Calculated properties

Calculations on a Pt substitutional on Au (PtAu) (next to 4 Al, 1 Au and 5 Mn) in AlAu3Mn2 in P4mm (1 in 12) with MS0 yield an electronic DOS in a window of about ±0.4 eV centered on the Fermi energy of 0.290 states/eV per atom, a spin polarization ratio near the Fermi energy of -0.94 %, a net spin magnetization integrated over the cell of 34.91 μ_B and a maximum spin magnetic moment on a single atom of 4.179 μ_B.
With DFT-HSE06, we obtain for a neutral Cd vacancy in CdHg3Se3Te in R3m (32-atom cell, from the pure elements) (remark: doubtful: it includes the strain energy of another functional's geometry) a defect formation enthalpy ΔH_f of 3.42 eV.
With HLE17, we obtain for a Rh substitutional on Si (RhSi) in orthorhombic SiS2 in Ibam (25% Rh) a net spin magnetization integrated over the cell of 0.989 μ_B and a maximum spin magnetic moment on a single atom of 0.489 μ_B.
Calculations on SnZrHf in P-62m with r2SCAN+SOC yield an electronic DOS in a window of about ±0.2 eV centered on the Fermi energy of 0.479 states/eV per atom.
Calculations on a (100)-oriented surface of Pt3Fe2 in Fdd2 (9.2 Å film) with r2SCAN+rVV10 yield an electronic DOS in a window of about ±0.2 eV centered on the Fermi energy of 0.636 states/eV per atom, a spin polarization ratio near the Fermi energy of -48.65 % and a maximum spin magnetic moment on a single atom of 3.447 μ_B.
With HISS, we obtain for a (11-20)-oriented surface of SnPd4Sc2Mg in R-3m (11.4 Å film) (remark: doubtful: it includes the strain energy of another functional's geometry) an E_surf of 1.27 J/m².
With TPSS, we obtain for KBiO2 in C2/c (remark: doubtful: it includes the strain energy of another functional's geometry) a formation enthalpy of -1.40 eV atom⁻¹.
With r2SCAN+SOC, we obtain for a (10-10)-oriented surface of AlZn2PdY4 in R-3m (4.3 Å film) an electronic DOS in a window of about ±0.2 eV centered on the Fermi energy of 1.117 states/eV per atom.
Calculations on a (001)-oriented surface of MnCu4Se4 in I-42m (5.6 Å film) with optPBE-vdW yield a calculated electronic band gap of 0.00 eV.
With DFT-HSE06, we obtain for MnY2Se2S2 in Imma a magnetic moment of 0.71 μ_B/atom.
Calculations on Nb3VS12 in P1 with MACE-MPA-0 (machine-learned potential) (remark: doubtful: it includes the strain energy of another functional's geometry) yield a formation enthalpy of -0.72 eV atom⁻¹.
With DFT-r2SCAN, we obtain for a (110)-oriented surface of ordered In0.5Al0.5Bi in I-42d (9.3 Å film) a mean distance to the closest neighbouring atom of 2.793 Å, a slab thickness d between the centres of the outermost atoms of 7.745 Å and a shortest interatomic distance d_min of 2.734 Å.
With DFT-HSE06, we obtain for SnGeSe2 in P21/m (remark: doubtful: it includes the strain energy of another functional's geometry) a formation enthalpy of -0.31 eV atom⁻¹.
With DFT-PBEsol, we obtain for a Nb substitutional on Zr (NbZr) in Al3Au2IrZrHf2 in Amm2 (1 in 4) an electronic DOS in a window of about ±0.4 eV centered on the Fermi energy of 0.534 states/eV per atom.
Calculations on InHBr in C2/m with DFT-PBEsol yield an a of 17.65 Å, a cell length b of 4.372 Å, a cell parameter along the c axis of 4.634 Å, a crystal density of 3.766 g/cc, a mean distance to the closest neighbouring atom of 2.235 Å and a conventional unit cell angle β of 105.2 degrees.
Calculations on the neutral Ca vacancy (VCa) in Al4Ga3MgCa2 in P-4m2 (30-atom cell) with DFT (LDA) yield an electronic DOS in a window of about ±0.4 eV centered on the Fermi energy of 0.286 states/eV per atom.
With PET-MAD-S 1.6 (machine-learned potential), we obtain for CaPtSiGe2 in I4mm a C44 of 33.88 GPa, a Poisson's ratio (Voigt–Reuss–Hill average) of 0.351, a polycrystalline longitudinal sound velocity of 4.201 km/s, a speed of sound (shear waves, polycrystal) of 2.010 km/s and an elastic Debye temperature θ_D of 252.2 K.
With DFT-r2SCAN, we obtain for the (0001) surface of Cu6Al in R-3m (14.3 Å film) an E_surf of 1.60 J/m².
Calculations on a (100)-oriented surface of Pd3PtP in C2/m (10.9 Å film) with DFT-PBEsol yield a calculated electronic band gap of 0.00 eV.
Calculations on the neutral Pb vacancy (VPb) in CdPb2Te3 in Immm (30-atom cell, from the pure elements) with DFT-HSE06 (remark: doubtful: it includes the strain energy of another functional's geometry) yield a defect formation enthalpy ΔH_f of 1.95 eV.
Calculations on Y3ScAl4 in P4/mmm with r2SCAN+D3(BJ) yield an electronic DOS in a window of about ±0.4 eV centered on the Fermi energy of 0.440 states/eV per atom.
With N12, we obtain for a (110) film of ZrTaC (about 9 Å thick (on the ordered crystal's own axes), with Ge for the outermost C) a calculated electronic band gap of 0.00 eV.
With PET-MAD-S 1.6 (machine-learned potential), we obtain for V2ZnN in P63/mmc a bulk modulus of 148 GPa.
Calculations on a Cr substitutional on W (CrW) in Cu2Pd3W in P4/mmm (1 in 4) with DFT (LDA) yield an electronic DOS in a window of about ±0.4 eV centered on the Fermi energy of 0.692 states/eV per atom, a spin polarization ratio near the Fermi energy of -1.37 % and a maximum spin magnetic moment on a single atom of 1.476 μ_B.
Calculations on the neutral Cu vacancy (VCu) (next to 4 Ag and 8 Cu) in Cu6AgPt in P4/mmm (32-atom cell) with DFT-r2SCAN yield a mean outward relaxation of the nearest neighbours around the defect of -0.014 Å and a max. displacement of host atoms of 0.097 Å.
Calculations on a Hg substitutional on Tl (HgTl) in Tl2SrO2 in R-3m (1 in 14) with HSE06+D3(BJ) yield an energy of substitution of 1.40 eV.
Calculations on AuRbSeS2 in C2/c with DFT-HSE06 yield a calculated electronic band gap of 2.63 eV.
Calculations on InAlPSb in P3m1 with DFT-PBEsol (remark: doubtful: the gap is so narrow that the bands may be crossed or inverted) yield a calculated smallest valence-to-conduction band gap at the same k-point of 0.035 eV.
With DFT-PBEsol, we obtain for the neutral Ba self-interstitial (Ba_i) in PdSr3Ba in I4mm (25-atom cell) an electronic DOS in a window of about ±0.4 eV centered on the Fermi energy of 0.871 states/eV per atom.
With DFT-HSE06, we obtain for a neutral W vacancy (next to 8 W) in Nb3W5 in Im-3m (32-atom cell) an electronic DOS in a window of about ±0.4 eV centered on the Fermi energy of 0.570 states/eV per atom.
Calculations on ZnPdAgMg in Pmmm with HSEsol+SOC (remark: doubtful: it relaxed to a cell whose proportions differ from the given one's by over 8%) yield an electronic DOS in a window of about ±0.4 eV centered on the Fermi energy of 0.282 states/eV per atom and a MgAg2Zn–MgPd2Zn mixing energy (P4/mmm endmembers as reference) of 24.63 meV/atom.
Calculations on Mo2WV2 in R-3m with r2SCAN+rVV10 yield a formation enthalpy of -0.12 eV atom⁻¹.